Calculated properties

crystal & case & theory & remark & result \\
\hline
H/ZnO(10-10) (wurtzite, 11.9 H nm⁻² on the clean surface) & 1.34 nm² surface cell & r²SCAN+rVV10 & a rebuilt layer, which a real surface needn't reach & mean Bader charge after the modification (surface Zn bonded to 1 H of the added atoms) 1.18 e \\
Cl-adsorbed GaAs(110) (θ = 17.7 Cl/nm², initially adsorbate-free surface) & 1.35 nm² surface cell & r²SCAN+rVV10 & a rebuilt layer, which a real surface needn't reach & mean Bader charge after the modification (surface As bonded to 1 Cl of the added atoms) 0.50 e \\